## LiBiO3 (space group R-3)
GGA-PBE results
remark: doubtful
static dielectric constant: 15.1

## wurtzite MgTe, (10-10) biaxial strain, ε = -3%
GGA-PBE results
static dielectric constant: 7.9
measured: unstrained MgTe (β, wurtzite, P63mc): static permittivity = 6.1